Calculated properties

| Crystal | Case | Functional | Remark | Highest filled level relative to the polar Pca21 film's (aligned at the anions) [eV] | Lowest empty level relative to the polar Pca21 film's (aligned at the anions) [eV] |
|---|---|---|---|---|---|
| antipolar orthorhombic (Pbca) ZrO2 doped with 6.25 cat.% Sc, charge-compensated by oxygen vacancies on 1.56% of the O sites | in-plane lattice fixed to the polar phase's (111) plane at +3% biaxial strain, most stable orientation of this phase, one Zr30Sc2O63 special quasirandom structure | HSE06 on r2SCAN+rVV10 geometries | not checked against measurements; the polar phase is strongly distorted | -0.03 | 0.08 |
| polar Pca2₁ phase of Hf0.5Zr0.5O2 with 6.25 cat.% Ti | in-plane lattice fixed to the polar phase's (111) plane at -3% biaxial strain, most stable orientation of this phase, one Hf15Zr15Ti2O64 special quasirandom structure | HSE06 on r2SCAN+rVV10 geometries | not checked against measurements | 0.00 | 0.00 |
| tetragonal (P42/nmc) Hf0.5Zr0.5O2 with Ca on 3.12% of the cation sites and compensating vacancies on 1.56% of the O sites | clamped to the polar phase's (001) plane at -1% biaxial strain, in its own lowest orientation, one quasi-random Zr16Hf15CaO63 cell | HSE06 on r2SCAN+rVV10 geometries | not checked against measurements | -0.04 | 0.43 |
| polar Pca2₁ phase of HfO2 with 6.25 cat.% Al and compensating vacancies on 1.56% of O sites | in-plane lattice fixed to the polar phase's (111) plane at +1% biaxial strain, most stable orientation of this phase, one Hf30Al2O63 special quasirandom structure | HSE06 on r2SCAN+rVV10 geometries | not checked against measurements | 0.00 | 0.00 |
| polar Pca2₁ phase of HfO2 with 3.12 cat.% Mg and compensating vacancies on 1.56% of O sites | in-plane lattice fixed to the polar phase's (111) plane at +2% biaxial strain, most stable orientation of this phase, one Hf31MgO63 special quasirandom structure | HSE06 on r2SCAN+rVV10 geometries | not checked against measurements | 0.00 | 0.00 |
| polar orthorhombic (Pca21) HfO2 with Sr on 3.12% of the cation sites and compensating vacancies on 1.56% of the O sites | clamped to the polar phase's (001) plane at +1% biaxial strain, in its own lowest orientation, one quasi-random Hf31SrO63 cell | HSE06 on r2SCAN+rVV10 geometries | not checked against measurements | -0.02 | 0.04 |
| antipolar orthorhombic (Pbca) ZrO2 doped with 3.12 cat.% Sr, charge-compensated by oxygen vacancies on 1.56% of the O sites | in-plane lattice fixed to the polar phase's (001) plane at -3% biaxial strain, most stable orientation of this phase, one Zr31SrO63 special quasirandom structure | HSE06 on r2SCAN+rVV10 geometries | not checked against measurements | -0.17 | 0.03 |
| monoclinic (P21/c) Hf0.5Zr0.5O2 with Gd on 6.25% of the cation sites and compensating vacancies on 1.56% of the O sites | clamped to the polar phase's (001) plane at +1% biaxial strain, in its own lowest orientation, one quasi-random Hf15Zr15Gd2O63 cell | HSE06 on r2SCAN+rVV10 geometries | not checked against measurements; 4f levels left out | -0.04 | 0.46 |